Calculated properties

Formula  Space group  System  Functional  Remark  E_bind (> 0 attractive, < 0 repulsive) [eV]
Al  Fm-3m, No. 225  substitutional-interstitial Ru-O pair (Ru on the Al site), 108-site supercell, 4.35 Å apart, sharing 1 host neighbour, O beside 4 Al  DFT-r2SCAN  not checked against measurements; may not be converged with the k-mesh  0.001